Computed values

formula, symmetry, system, theory, isotropic ¹¹B hyperfine coupling a [MHz], axial ¹¹B hyperfine coupling b (A∥ = a + 2b) [MHz], net spin on the atom (in its Voronoi cell) [electrons]
BN, "F-43m, #216", "missing N atom next to Mg incorporated on the B sublattice (v_N–Mg_B), charge +1, spin 1/2, about C3v symmetry, nucleus: B with 4 N at 1.55 to 1.57 Å, 2.58 Å from the atom with the most spin, mean of 3 alike", DD-PBE0 on HSE06 geometries, 3.31, 0.73, 0.003